First-principles data

At the ωB97X-D3(BJ) level, gaseous CaI⁺ (singlet, cation of: calcium monoiodide) shows a calcium–iodine distance of 2.632 angstrom.
According to ωB97X-D3(BJ), gaseous CaI⁻ (singlet, anion of: calcium monoiodide) has a calcium–iodine distance of 2.860 angstrom.
At the ωB97X-D3(BJ) level, gaseous CaI2 (name: calcium diiodide) shows a center–ligand internuclear distance R(Ca–I) of 2.781 angstrom and a θ_I-Ca-I of 180 deg.
According to ωB97X-D3(BJ), gaseous CaI (name: calcium monoiodide) has a calcium–iodine distance of 2.746 angstrom.